1. Bi2GeO5 (Cmc21), (110) surface, ending in O over Bi and Ge, from the bulk band edges: r2SCAN valence band maximum below the vacuum level 5.91 eV
2. MgO5Zn4 (11-20) surface (P3m1), terminated by MgO5Zn4 over MgO5Zn4, from the bulk band edges: HSE06 valence band maximum below the vacuum level 6.72 eV
3. AuP10 (011) surface (P-1), terminated by P over 3 P, from the bulk band edges: r²SCAN+rVV10 valence band maximum below the vacuum level 5.06 eV
4. Au3Sb4Y3 (211) surface (I-43d), terminated by Au over Sb, from the bulk band edges: HSE06 valence band maximum below the vacuum level 5.32 eV
5. C12H12CdI2N6 (001) surface (P-1), terminated by H over CN, from the bulk band edges: r²SCAN+rVV10 valence band maximum below the vacuum level 5.41 eV
6. InSiTe3 (P-31m), (10-11) surface, ending in Te over In, from the bulk band edges: HSE06 valence band maximum below the vacuum level 5.56 eV
7. CuK2N6O12Sr (010) surface (Fmmm), terminated by N over K2O4, from the bulk band edges: HSE06 valence band maximum below the vacuum level 6.33 eV
8. AlPSe3S (P1), (1-11) surface, ending in half a plane of Se over AlP, from the bulk band edges: HSE06 valence band maximum below the vacuum level 7.53 eV
9. Pb3SnTe4 (100) surface (Pm-3m), terminated by Pb2Te2 over PbSnTe2, from the bulk band edges: r²SCAN+rVV10 valence band maximum below the vacuum level 3.77 eV
10. B4Dy4F2O11 (100) surface (C2/c), terminated by O over Dy, from the bulk band edges: HSE06 (remark: 4f levels left out) valence band maximum below the vacuum level 7.56 eV
11. diamond-cubic Ge (Fd-3m), (100) surface, ending in Ge over Ge, from the bulk band edges: r2SCAN valence band maximum below the vacuum level 4.58 eV [observed: Ge (Fd-3m): ionisation energy 4.8 eV (300 K, photoelectric threshold)]
12. Cu2GaCrO4 (P-3m1), (10-10) surface, ending in CuO2 over GaCr, from the bulk band edges: r²SCAN+U valence band maximum below the vacuum level 5.23 eV
13. InGa3As4 (P-43m), (110) surface, ending in InGaAs2 over Ga2As2, from the bulk band edges: HSE06 valence band maximum below the vacuum level 5.18 eV
14. LaO6ScTe (10-12) surface (P-31c), terminated by O over 2 O, from the bulk band edges: HSE06 valence band maximum below the vacuum level 8.13 eV
15. CuNiCr2O8 (C2/m), (100) surface, ending in O over O and Cr, from the bulk band edges: r²SCAN+U valence band maximum below the vacuum level 7.63 eV
16. CuF6Ir (111) surface (P-1), terminated by a half-occupied layer of F over 2 F and CuIr, from the bulk band edges: r2SCAN valence band maximum below the vacuum level 7.42 eV
17. BaO9TeW2 (001) surface (P21), terminated by Ba over O, from the bulk band edges: r2SCAN valence band maximum below the vacuum level 5.87 eV
18. Br3CsCu (001) surface (C2221), terminated by CsBr over Br, from the bulk band edges: HSE06 valence band maximum below the vacuum level 6.41 eV
19. IrPSb (100) surface (P21/c), terminated by Sb over Ir, from the bulk band edges: HSE06 valence band maximum below the vacuum level 5.14 eV
20. In4O12Sn3 (20-1) surface (P1), terminated by 2 O over 2 O and O, from the bulk band edges: r2SCAN valence band maximum below the vacuum level 7.43 eV
21. As3Ge2Mg2P (100) surface (C2), terminated by a half-occupied layer of As over MgGe, from the bulk band edges: r2SCAN valence band maximum below the vacuum level 5.36 eV
22. hexagonal H3Pu (10-11) surface (P63/mmc), terminated by H over 2 H, from the bulk band edges: HSE06 valence band maximum below the vacuum level 5.10 eV
23. BaGa4O7 (P63/m), (0001) surface, ending in Ga over 3 O, from the bulk band edges: r2SCAN valence band maximum below the vacuum level 7.09 eV
24. AgBaLaSSe2 (001) surface (Cmcm), terminated by a half-occupied layer of BaAgS over Se, from the bulk band edges: HSE06 valence band maximum below the vacuum level 5.06 eV
25. Ba6SSe3Te2 (512) surface (C2/m), terminated by Ba2TeSe (out of Ba6SSe3Te2) over Ba4TeSe2S (out of Ba6SSe3Te2) and Ba6SSe3Te2, from the bulk band edges: HSE06 valence band maximum below the vacuum level 4.86 eV
26. O4ScW (131) surface (Cmmm), terminated by O over O and ScW, from the bulk band edges: HSE06 valence band maximum below the vacuum level 5.03 eV
27. Ba2O10P2U (001) surface (C2/m), terminated by O over O and Ba, from the bulk band edges: r2SCAN valence band maximum below the vacuum level 6.71 eV
28. B4HoW (100) surface (Pbam), terminated by B (out of HoWB) over B, HoW (out of HoWB) and B, from the bulk band edges: r2SCAN (remark: 4f levels left out) valence band maximum below the vacuum level 4.47 eV
29. O8RhSr4Ta (021) surface (Cmmm), terminated by a half-occupied layer of Rh over O, from the bulk band edges: r2SCAN valence band maximum below the vacuum level 3.83 eV
30. CrNbO6Sr2 (100) surface (Fm-3m), terminated by CrNbO4 over Sr2O2, from the bulk band edges: r²SCAN+U valence band maximum below the vacuum level 5.10 eV
31. C5H4N2O5Pb (P21/c), (001) surface, ending in H (out of PbH2O) over H (out of PbH2O), O (out of CO2N), H (out of CHON), CON (out of CHON), C3O, CON (out of CO2N), H, PbHO (out of PbH2O), PbHO (out of PbH2O) and H, from the bulk band edges: HSE06 valence band maximum below the vacuum level 6.29 eV
32. Ag2P2S11Ti2 (101) surface (Pnma), terminated by 2 S over AgS, from the bulk band edges: r²SCAN+rVV10 valence band maximum below the vacuum level 5.85 eV